DFT results

Q: What does r²SCAN+rVV10 give for adsorbed SiH3(NiPr2) on hydroxylated bixbyite-type In2O3(111), 3.4 bridging OH/nm² (associative (non-dissociative) adsorption at 0.56 nm⁻²) (remark: at best metastable, as a reacted form is lower in r2SCAN+rVV10; a bond of the surface opens)?
A: The Q_Bader(adsorbate), net is 0.20 e and the adsorption-induced change in vacuum level, ΔE_vac is 0.11 eV.

Q: What does HSE06 on r²SCAN geometries give for the metal atom (of those within 4 Å) whose 1s level changes most at an O vacancy (charge +2) in amorphous InGaZnO4 (remark: such values missed their lab check, which had only other elements; a learned potential made the glass; some sites include a lasting rearrangement of the glass)?
A: The unsigned ¹¹⁵In QCC (C_Q), avg. of 24 In sites is 270 MHz, the magnitude of the ¹¹⁵In NQCC C_Q, lowest of 24 In-occupied sites is 146 MHz, the max. absolute ¹¹⁵In QCC (C_Q, 24 In sites) is 420 MHz, the 1σ scatter of absolute ¹¹⁵In C_Q values over 24 sites occupied by In is 88 MHz, the site-averaged magnitude of C_Q for ¹¹⁵In coordinated to 4 O (9 sites) is 307 MHz and the site-averaged magnitude of C_Q for ¹¹⁵In coordinated to 5 O (15 sites) is 247 MHz.

Task: estimate the r2SCAN meta-GGA result for a Si dangling bond (backed by three Si) with added S near the interface of SiO2 on Si0.75Ge0.25(001) strained to Si (0.8 Å into the Si0.75Ge0.25 from interface 2) (remark: one site in one model; the site was built around H, so may be tight; a lower structure may be missing; the passivant also bonds to other atoms; its depth differs with its charge; not checked against measurements).
Answer: Eb(S) at constant q = -1 (vs. free S atom, Eb > 0 means bound) 3.41 eV and sulfur binding energy referenced to the isolated atom in the n-type limit (Fermi energy at the CBM of Si0.75Ge0.25, positive if favorable) 3.41 eV

Q: What does r²SCAN+rVV10 give for the band of the symmetric N-H stretch of weakly hydrogen-bonded NH2 bonded to Si (one mode per cell) at the reacting site after the step N-H* + HfCl4 → N-HfCl3* + HCl on β-Si3N4(10-10) surface terminated with 4.5 NH2 and 4.5 NH per nm² (1.3 nm² surface cell) (remark: the product may have lower forms)?
A: The average length of the bonds undergoing the stretching vibration is 1.018 Å, the longitudinal interatomic force constant (Cartesian IFC) of the bond is 39.5 eV/Å² and the H···N hydrogen bond distance is 2.21 Å.

Task: estimate the r2SCAN meta-GGA result for a phosphorus–oxygen defect pair (P_Ge–O_i) in zinc-blende SiGe (an ordered alloy, charge -1, C2v symmetry, local vibrational mode: the 6th highest of 8, in a phonon gap) (remark: its lab check passed, but had no case like this).
Answer: harmonic wavenumber ν̃ 320 cm^-1 and harmonic wavenumber after ¹⁶O → ¹⁸O isotopic substitution of the defect's oxygen 317 cm^-1

Q: What does HSE06 hybrid DFT give for nickel at an interstitial site (Ni_i) in wurtzite aluminium nitride (+1 charge state with 1 unpaired e⁻)?
A: The 3rd to 4th shortest Ni–Al interatomic distance is 2.30 Å, the Ni–Al stretching force constant for the 3rd to 4th nearest Al atoms is 6.3 eV/Å², the interatomic distance r(Ni–N) to the 4th closest N atom is 2.35 Å, the spring constant along the line from nickel to the 4th closest nitrogen atom is -0.3 eV/Å², the nickel–aluminum separation for the 5th to 6th closest neighbouring aluminum atoms is 2.39 Å and the bond-stretching force constant k between Ni and its 5th through 6th closest Al atoms is 4.7 eV/Å².

Q: What does HSE06 ΔSCF on r²SCAN+rVV10 geometries give for a surface Si atom (bonded to 3 Si, and to C of the adsorbate; 0.1 Å above the adsorbate-free surface's top heavy atom) beside reacted CO (inserted into a surface Si-Si bond) on bare 2×2 adatom–rest-atom reconstructed (111) face of Si (θ = 0.65 nm⁻²) (remark: the real surface's full reconstruction is left out; other products may be lower)?
A: The BE(Si 2p3/2) relative to E_vac of the surface prior to adsorption (single-line experimental calibration) is 104.70 eV and the Si 2p3/2 binding energy shift relative to the substrate peak is 0.59 eV.

Task: estimate the transition-state theory on r²SCAN+rVV10 result for the reaction B-N + HBr → B-Br + H-N of one molecule with one B-N bond in amorphous sp²-BN (one typical bond, r = 1.48 Å, θ(B–N–B) = 105°/108° to it, nearest neighbors of attacked B: 3 N, of leaving N: 3 B) (remark: not checked against measurements; the glass is a bond-switching model; the highest of 3 saddles; rough, as the saddle's unstable mode wasn't resolved; no tunnelling or back reaction).
Answer: pre-exponential factor including the ZPE term at 900 °C (log10 of the value in s⁻¹) 11.9

Q: What does DFT (PBEsol) give for randomly placed Mo atoms on Cu sites in Cu in Fm-3m (12.0 per 100 lattice sites, begun with parallel moments) (remark: relaxed without spin)?
A: The approx. Cu share of PDOS(EF) is 58 % and the approx. Mo share of PDOS(EF) is 42 %.

Q: What does BEEF-vdW on rev-vdW-DF2 geometries give for an ordered monolayer of the alcohol C4H10O (R-OH → RO* + H*, R = butyl, H* on a surface anion) on bare GaN(10-10) (3.04 molecules per nm², 1 per cell) (remark: not checked against measurements)?
A: The monolayer formation energy per molecule from the uncoated substrate and the vapor (negative values favorable) is -2.57 eV.

Q: What does r²SCAN+rVV10 give for the reaction O-WCl4* + Si2H6 → O-WHCl3* + SiH2(SiH3)Cl (ligand swap with a co-reactant; following O-H* + WCl5 → O-WCl4* + HCl; the grafted W is bonded to one O and one OH of the surface) on α-cristobalite SiO2(101) with 4.9 single silanols per nm² (1.63 nm² cell) (remark: the reference surface relaxed to a lower form)?
A: The zero-point vibrational contribution to the activation energy out of the adsorbed precursor state is -0.02 eV, the ZPE correction to the transition state energy, referenced to the separated reactants is 0.01 eV, the ΔZPE_ads before reaction is 0.03 eV and the change in the reaction energy on including ZPE, for separated reactants going to separated products is -0.01 eV.

Q: What does r2SCAN meta-GGA give for a Zn atom (bonded to 4 O; 3.64 Å from the defect) at an O vacancy holding one H (charge +1; as H on metal; the missing O was bonded to 1 Ga and 3 Zn; nearest metals Zn at 1.7 Å, Zn at 2.0 Å, Ga at 2.1 Å, Zn at 2.9 Å and Ga at 3.4 Å) in amorphous Ga-Zn mixed oxide with a molar Ga-to-Zn ratio of 1:1 (remark: such values missed their lab check; a learned potential made the glass; the sign means little, as η is near 1)?
A: The C_Q(⁶⁷Zn) is -28.2 MHz and the quadrupolar asymmetry parameter ηQ is 1.